Relaxed structures from a DFT study of Co on Nb's site at the 1/2⟨111⟩ screw dislocation in Nb (Im-3m)

They can include metastable forms and reference structures, such as a clean host or a free molecule. Learned potentials proposed many of the starting structures, and made any amorphous part.

The defect in the perfect supercell (CoNb215), relaxed in PBEsol with the first 36 atoms held:
216
Lattice="21.3781 0 -0.9448 12.0252 20.8283 0 0 0 8.5031" pbc="T T T"
Nb 8.017 9.257 0
Nb 12.025 11.571 0
Nb 24.05 13.886 0
Nb 20.042 16.2 0
Nb 10.689 9.257 0.945
Nb 6.681 11.571 0.945
Nb 18.706 13.886 0.945
Nb 22.714 16.2 0.945
Nb 9.353 6.943 1.89
Nb 9.353 11.571 1.89
Nb 21.378 13.886 1.89
Nb 21.378 18.514 1.89
Nb 8.017 9.257 2.834
Nb 12.025 11.571 2.834
Nb 24.05 13.886 2.834
Nb 20.042 16.2 2.834
Nb 10.689 9.257 3.779
Nb 6.681 11.571 3.779
Nb 18.706 13.886 3.779
Nb 22.714 16.2 3.779
Nb 9.353 6.943 4.724
Nb 9.353 11.571 4.724
Nb 21.378 13.886 4.724
Nb 21.378 18.514 4.724
Nb 8.017 9.257 5.669
Nb 12.025 11.571 5.669
Nb 24.05 13.886 5.669
Nb 20.042 16.2 5.669
Nb 10.689 9.257 6.614
Nb 6.681 11.571 6.614
Nb 18.706 13.886 6.614
Nb 22.714 16.2 6.614
Nb 9.353 6.943 7.558
Nb 9.353 11.571 7.558
Nb 21.378 13.886 7.558
Nb 21.378 18.514 7.558
Nb 21.344 0.059 -0.925
Nb 8.012 0.001 0.001
Nb 16.054 0.012 0.002
Nb 3.978 2.314 0.006
Nb 12.034 2.314 0.003
Co 20.042 2.314 0.002
Nb 8.012 4.629 0.001
Nb 16.054 4.618 0.001
Nb 24.03 4.617 -0.002
Nb 12.032 6.938 0.002
Nb 20.042 6.92 0
Nb 24.046 9.249 -0.002
Nb 16.039 9.25 0
Nb 20.043 11.564 0.001
Nb 8.019 13.89 0.002
Nb 16.032 13.885 -0.002
Nb 12.025 16.212 -0.004
Nb 28.064 16.208 0.002
Nb 16.023 18.52 -0.005
Nb 24.057 18.518 0.001
Nb 32.067 18.537 0.001
Nb 2.653 0.011 0.944
Nb 10.694 0 0.944
Nb 18.74 0.063 0.928
Nb 6.673 2.314 0.942
Nb 14.728 2.314 0.939
Nb 22.646 2.312 0.926
Nb 10.695 4.628 0.945
Nb 18.74 4.57 0.926
Nb 6.674 6.938 0.944
Nb 22.7 6.918 0.935
Nb 18.706 9.245 0.949
Nb 14.699 11.572 0.947
Nb 22.712 11.566 0.943
Nb 10.688 13.893 0.945
Nb 26.724 13.887 0.947
Nb 14.692 16.207 0.945
Nb 30.731 16.212 0.949
Nb 18.699 18.519 0.943
Nb 14.709 6.936 0.95
Nb 26.733 18.521 0.951
Nb 5.335 0.007 1.892
Nb 13.377 0.006 1.889
Nb 21.365 0.022 1.878
Nb 9.357 2.315 1.89
Nb 17.397 2.314 1.881
Nb 5.334 4.622 1.891
Nb 13.378 4.622 1.889
Nb 21.364 4.605 1.876
Nb 17.378 6.932 1.889
Nb 25.374 6.931 1.886
Nb 21.375 9.241 1.886
Nb 5.341 9.251 1.887
Nb 13.365 9.255 1.889
Nb 17.371 11.569 1.89
Nb 25.384 11.568 1.888
Nb 13.357 13.89 1.889
Nb 17.366 16.206 1.889
Nb 25.389 16.203 1.891
Nb 13.347 18.539 1.881
Nb 29.404 18.526 1.89
Nb 8.016 0.002 2.833
Nb 16.062 0.009 2.83
Nb 3.996 2.314 2.83
Nb 12.033 2.313 2.834
Nb 20.043 2.313 2.772
Nb 8.017 4.627 2.834
Nb 16.062 4.618 2.83
Nb 24.029 4.609 2.827
Nb 12.033 6.94 2.836
Nb 20.036 6.914 2.829
Nb 24.046 9.249 2.83
Nb 16.037 9.252 2.836
Nb 20.041 11.565 2.834
Nb 8.017 13.889 2.836
Nb 16.031 13.89 2.834
Nb 12.022 16.217 2.832
Nb 28.063 16.207 2.839
Nb 16.021 18.524 2.832
Nb 24.058 18.517 2.835
Nb 32.062 18.543 2.83
Nb 2.651 0.019 3.772
Nb 10.693 0 3.778
Nb 18.72 0.022 3.788
Nb 6.676 2.316 3.779
Nb 14.701 2.313 3.789
Nb 22.689 2.314 3.785
Nb 10.693 4.628 3.779
Nb 18.718 4.607 3.785
Nb 6.676 6.938 3.778
Nb 14.706 6.935 3.781
Nb 22.712 6.938 3.782
Nb 18.709 9.248 3.779
Nb 14.697 11.573 3.78
Nb 22.713 11.567 3.776
Nb 10.687 13.893 3.779
Nb 26.723 13.886 3.78
Nb 14.694 16.206 3.777
Nb 30.734 16.211 3.781
Nb 18.701 18.52 3.778
Nb 26.73 18.522 3.783
Nb 5.334 0.004 4.723
Nb 13.372 0.003 4.725
Nb 21.366 0.023 4.719
Nb 9.353 2.314 4.724
Nb 17.396 2.315 4.719
Nb 5.334 4.626 4.723
Nb 13.372 4.625 4.725
Nb 21.364 4.606 4.716
Nb 17.372 6.941 4.718
Nb 25.379 6.935 4.72
Nb 21.375 9.246 4.723
Nb 5.341 9.253 4.72
Nb 13.364 9.254 4.727
Nb 17.372 11.567 4.727
Nb 25.386 11.571 4.723
Nb 13.359 13.89 4.722
Nb 17.367 16.203 4.722
Nb 25.39 16.203 4.728
Nb 13.36 18.516 4.731
Nb 29.397 18.518 4.721
Nb 8.013 0.001 5.67
Nb 16.056 0.019 5.677
Nb 4.005 2.316 5.66
Nb 12.03 2.313 5.669
Nb 20.041 2.315 5.732
Nb 8.013 4.629 5.67
Nb 16.056 4.61 5.677
Nb 24.022 4.619 5.674
Nb 12.03 6.936 5.67
Nb 20.048 6.914 5.674
Nb 24.046 9.25 5.665
Nb 16.037 9.251 5.671
Nb 20.045 11.565 5.67
Nb 8.018 13.89 5.672
Nb 16.034 13.884 5.668
Nb 12.022 16.209 5.669
Nb 28.063 16.207 5.673
Nb 16.025 18.521 5.667
Nb 24.055 18.519 5.67
Nb 32.073 18.543 5.675
Nb 2.644 0.011 6.618
Nb 10.689 0.001 6.614
Nb 18.721 0.023 6.627
Nb 6.674 2.315 6.614
Nb 14.71 2.315 6.619
Nb 22.687 2.314 6.622
Nb 10.69 4.627 6.615
Nb 18.72 4.607 6.626
Nb 6.673 6.94 6.613
Nb 14.711 6.932 6.616
Nb 22.706 6.931 6.614
Nb 18.709 9.241 6.617
Nb 14.7 11.567 6.614
Nb 22.714 11.568 6.612
Nb 10.69 13.892 6.614
Nb 26.725 13.889 6.615
Nb 14.694 16.205 6.612
Nb 30.734 16.216 6.617
Nb 18.698 18.517 6.613
Nb 26.735 18.525 6.617
Nb 5.329 0.007 7.559
Nb 13.372 0.007 7.558
Nb 9.349 2.314 7.558
Nb 17.438 2.316 7.578
Nb 5.329 4.623 7.559
Nb 13.371 4.622 7.557
Nb 21.344 4.566 7.575
Nb 17.385 6.918 7.568
Nb 25.376 6.936 7.552
Nb 21.379 9.245 7.554
Nb 5.342 9.254 7.557
Nb 13.365 9.251 7.56
Nb 17.374 11.567 7.559
Nb 25.386 11.57 7.556
Nb 13.36 13.887 7.558
Nb 17.366 16.202 7.559
Nb 25.39 16.206 7.561
Nb 13.353 18.525 7.56
Nb 29.409 18.539 7.568
